Compound & Space group & Case & Theory & Remark & Result \\
\hline
one H dopant at a first-layer Mo lattice site of the Mo(110) slab & - & H off-centre in the vacancy, vacancy formation energy included & RPBE on rescaled rev-vdW-DF2 geometries & the same calculation in rev-vdW-DF2 missed its lab check on pure metals; metastable, as the impurity lies lower away from the site & substitution energy (H taken from gaseous ½ H2, Mo returned to solid Mo) 0.91 eV; segregation energy (from the like site 4.4 Å deep, negative if this site is favored) -1.62 eV \\
reaction Ru(Me-amd)(CO)* → Ru(CO)* + Me-amd* on Al/Ru-terminated RuAl(110) & - & Me-amd: N,N'-dimethylacetamidinate & harmonic transition-state theory on RPBE//rev-vdW-DF2 & - & log10 of the forward rate constant in s⁻¹ (200 °C) 6.3; log10 of the forward rate constant in s⁻¹ (300 °C) 7.4; log10 of the forward rate constant in s⁻¹ (400 °C) 8.3; log10 of the backward rate constant in s⁻¹ (300 °C, per site at unit coverages) 8.9 \\
cubic Al$_3$Sc & Pm$\bar{3}$m & Bi diffusing by the vacancy mechanism, substituting for Al, as a complex with a vacant Al site & RPBE on r2SCAN geometries & the same calculation in r2SCAN missed its lab check & activation energy of diffusion at a fixed vacancy concentration 0.54 eV \\
cubic SiC & F$\bar{4}$3m & substitutional P on the C site at the Si core of the Lomer edge dislocation, Burgers vector 1/2⟨110⟩, line along ⟨110⟩, glide plane (001), core structure: 5/7 ring, one defect per 12.3 Å of line & dielectric-dependent r2SCAN hybrid on r2SCAN geometries & the same calculation in r2SCAN missed its lab check in Si; the crystal between the cell's cores is strongly sheared & binding energy to the dislocation (positive if they attract, charge +1) 3.27 eV \\
Rh(111) surface carrying 4.0 adsorbed sulfur atoms per nm², with no termination before adsorption & - & reaction S(g) → S(surface), A = 0.75 nm² per surface cell & RPBE//r2SCAN+rVV10 & r2SCAN+rVV10 missed its lab check; r2SCAN+rVV10's magnetism here may be an artefact & mean reaction energy (from zero up to this coverage) -4.86 eV \\
bulk solid phase of ZrF$_4$ & C2/c & etch reaction ZrF4(s) + 4 CH3COOH(g) → Zr(CH3COO)4(g) + 4 HF(g) & ωB97M-V//r2SCAN+rVV10 & only r2SCAN+rVV10 has a lab check's verdict & overall reaction energy per atom removed 2.95 eV \\
N on O's site near the interface of SiO2 on the polar faces of Al0.25Ga0.75N & - & 1.3 Å into the amorphous SiO2 from interface 1, the metal face, (0001), of Al0.25Ga0.75N against SiO2, at a site bonded to 1 Ga + 2 Si & DFT-HSE06 & one site in one model; this method missed its lab check & vertical level above valence band of Al0.25Ga0.75N (charge 0 to -1) 2.84 eV; relaxation energy after the vertical transition (charge 0 to -1) 1.20 eV; vertical level above valence band of Al0.25Ga0.75N (charge -1 to 0) 0.61 eV; relaxation energy after the vertical transition (charge -1 to 0) 1.04 eV; mass-weighted displacement ΔQ between the charge states (0/-1) 2.2 amu^½ Å \\
beta-Si$_3$N$_4$ & - & B$_{i}$ center & DFT-HSE06 & a lower state may be missing; a charge may not be stable; an unsure finite-size correction; the carriers may be the host's own; the host's gap may be too narrow; this method missed its lab check & transition level above valence band (-4/-5) 5.69 eV; transition level below conduction band (-4/-5) 0.07 eV \\
cubic ZnS & F$\bar{4}$3m & He interstitial at the (111) intrinsic stacking fault, net charge 0 e & HSE06 on r2SCAN geometries & not checked against measurements & segregation energy (on the lowest site in the fault, negative if bound) -0.172 eV \\
aqueous Si–N bond cleavage in Si(OH)$_2$F-NHSiH$_3$ (Si3N4 cluster model) by H2O with the assistance of NH$_3$ & - & 3 additional explicit water molecules, 1 M etchant, associative mechanism & ωB97M-V/SMD//B3LYP-D4 & this method missed its lab check; the change with temperature is unreliable; ωB97M-V's Si-N barriers are far below those from measured etch rates & Gibbs energy barrier at 80 °C (largest rise from the reactants or any minimum reached first) 47.1 kJ/mol; log10 of the Eyring rate per bond in s⁻¹ (80 °C, 1 mol/L of etchant) 5.9 \\
Si & - & Sn$_{Si}$-S$_{Si}$, charge +1, spin 1/2, about C3v symmetry, nucleus: Si with 4 Si at 2.35 to 2.37 Å, 3.76 Å from the atom with the most spin, mean of 6 alike & DFT-HSE06 & probably depends on the cell's size & net spin on the atom (in its Voronoi cell) 0.012 electrons; net s spin on the atom (in its PAW sphere) 0.002 electrons; net p spin on the atom (in its PAW sphere) 0.002 electrons; net d spin on the atom (in its PAW sphere) 0.001 electrons \\
Cl/Si$_{0.5}$Ge$_{0.5}$(100)-(2×1) at a coverage of one Cl on each dimer atom & - & etch step (*Ge)GeCl3 → *GeCl + GeCl2(g) (GeCl2 leaving; once the site has reacted with 2 HCl), reacting Ge with initial Ge–Cl 2.15, 2.15, 2.16 Å and Ge–Ge 2.49 Å, 2.15 Å and 2.49 Å bonds cleaved, 1.22 nm² supercell & r2SCAN+rVV10 & includes the strain of a crowded layer; one random arrangement of the alloy & zero-point correction to the activation barrier -0.03 eV \\
NbN & P-6m2 & In migration by the interstitial mechanism & DFT-r2SCAN & - & Bader charge of In (at the transition state) 0.76 e; magnetic moment of In (at the transition state) 0 μB; relaxation volume (at the transition state) 29.8 Å³; shortest In-N distance (at the transition state) 1.95 Å; shortest In-Nb distance (at the transition state) 2.34 Å \\
amorphous Ga-Zn oxide (Ga:Zn = 5:1) & - & O atom (bonded to 1 Ga and 2 Zn; 3.57 Å from the defect) at an O vacancy (charge +2; the missing O was bonded to 2 Ga and 1 Zn; nearest metals Ga at 2.0 Å, Ga at 2.1 Å, Zn at 2.5 Å, Ga at 3.6 Å and Zn at 3.7 Å) & HSE06 on r2SCAN geometries & such values missed their lab check; a learned potential made the glass & quadrupole coupling C_Q of ¹⁷O 5.29 MHz \\
the aqueous equilibrium [Sc(C4H4O6)(H2O)4]⁺ ⇌ [Sc(C4H3O6)(H2O)4] + H⁺ & - & ligand, in any protonation state: L-tartrate & LC-ωPBE-D3(BJ)/SMD//B3LYP-D4 with no outer waters and a literature proton hydration energy & the same calculation in ωB97M-V/SMD missed its lab check; the method's mean absolute error on like measurements is 4.1 log units & pKa at 25 °C 5.1 \\
the aqueous cleavage of the Si-O bond of Si(OH)3-OB(OH)2 (a cluster model of borosilicate glass) by HO2⁻ (keeping its O-O bond) & - & 3 further explicit waters, etchant at 1 mol/L, associative path & LC-ωPBE-D3(BJ)/SMD//B3LYP-D4 & this method missed its lab check & Gibbs energy barrier at 25 °C (largest rise from the reactants or any minimum reached first) 57.4 kJ/mol; log10 of the Eyring rate per bond in s⁻¹ (25 °C, 1 mol/L of etchant) 2.7 \\
thermal ALD cycle TaCl$_5$ → Al(N(CH$_3$)$_2$)3 → H$_2$ for Al$_3$Ta on the Al-terminated (110) face of Al$_3$Ta & - & doses: 10 Pa for 2 s then 100 Pa for 10 s then 100 Pa for 10 s, with 5 s purges & a mean-field microkinetic model on r2SCAN+rVV10//rev-vdW-DF2 (worse than guessing on published processes) & this model missed its lab check; saturation is unsure, as dense layers rebuild the surface; no growth of Al3Ta, with solid TaN favoured; that may be false, as this functional puts deposition too far uphill; the co-reactant alone keeps depositing its own metal & net Al growth per cycle (300 °C) -0.79 atoms/nm² \\
MgF$_2$(110) & - & ligand transfer F* + SiHCl(CH3)2 → H* + SiFCl(CH3)2, which hands H to a top Mg atom (originally bonded to 5 F), A = 1.58 nm² per surface cell & rev-vdW-DF2//r2SCAN+rVV10 & not checked against measurements & adsorption energy before reaction (negative if bound) -0.87 eV; reaction energy (from the separated reactants to the adsorbed products, before desorption) 0.71 eV \\
Ti2CN & I41/amd & Ni migration by the vacancy mechanism, an ordered alloy, on Ti's site, paired with a vacancy of Ti & PBEsol on r2SCAN geometries & not checked against measurements; activation energies built on it missed their lab check & migration barrier (along [010]) 3.41 eV; upper bound on the migration barrier (in all three dimensions) 3.41 eV; top of the highest hop in which the guest moves (above the lowest guest-vacancy pair) 1.13 eV \\
N$_2$H$_4$ adsorbate on the clean (100) surface of copper & - & coverage 0.99 × 10¹⁴ cm⁻², molecular state & r2SCAN+rVV10 & - & shortest bond from adsorbate N to surface Cu 2.11 Å; largest change in N-N bond length on adsorption 0.011 Å; largest change in N-H bond length on adsorption 0.008 Å \\
the reaction Si3H8* → SiH3SiH2SiH2* + H* on Si-terminated CoSi2(111) precovered with 9.0 Cl per nm² & - & 1.12 nm² cell & harmonic transition-state theory on RPBE//rev-vdW-DF2 & the surface itself rearranges; the layer rearranges into a higher form than its reference, and a lower one may exist; may include a further rebuilding of the surface; a lower path may have been missed; the reactant is unbound in this method, so this means little & log10 of the forward rate constant in s⁻¹ (200 °C) -19.8; log10 of the forward rate constant in s⁻¹ (300 °C) -14.3; log10 of the forward rate constant in s⁻¹ (400 °C) -10.4 \\
the transition state of the gas-phase protolysis Ru(CH3)Cp(CO)2 + HCOOH → Ru(HCOO)(CH3)(CO)2 + CpH & - & singlet path & ωB97X-V & - & H-C distance (forming bond) 1.60 Å; H-C Mayer bond order (forming bond) 0.32 \\
reaction of H$_3$PO$_4$ with Zr(OH)$_3$–OZr(OH)$_3$ (model compound for ZrO$_2$) that cleaves the Zr–O linkage in aqueous solution & - & extra explicit waters: 4, etchant: 1 M, path: new group binds to the metal first & LC-ωPBE-D3(BJ)/SMD//B3LYP-D4 & this method missed its lab check; a lower path may exist; the metal has fewer neighbors than in many solids, so may react far more easily than its film; the metal may hold too few waters; ωB97M-V's barriers on metals are below measured ones; forms with a further bridge, which can be much lower, were left out & Gibbs energy barrier at 25 °C (largest rise from the reactants or any minimum reached first, even off the path) 60.3 kJ/mol; log10 of the Eyring rate per bond in s⁻¹ (25 °C, 1 mol/L of etchant) 2.2 \\
hexagonal TaSi$_2$ & P6$_2$22 & V$_{Ta}$-H$_{i}$ & r2SCAN + defect scattering theory & not checked against measurements & residual resistivity in the dilute limit (averaged over directions) 65.5 μΩ cm per at.%; residual resistivity in the dilute limit (along a) 81.6 μΩ cm per at.%; residual resistivity in the dilute limit (along c) 33.3 μΩ cm per at.% \\